With DFT-r2SCAN, we obtain for triclinic Mg19Sn2In3 (P1) (middle pair) a shortest Sn···Sn pair distance d_min of 4.406 angstrom.

Calculations on orthorhombic Ti17Sn (Pmmm) (middle pair) with DFT-r2SCAN yield a shortest Sn···Sn pair distance d_min of 4.581 angstrom.

Calculations on triclinic Ca2Rh2In7Sn (P1) (dopants close together) with DFT-r2SCAN yield a shortest Sn···Sn pair distance d_min of 3.154 angstrom.

With DFT-r2SCAN, we obtain for Sr4Pd6Cu2SnSb7 (Cm) (middle pair) a shortest Sn···Sn pair distance d_min of 4.710 angstrom.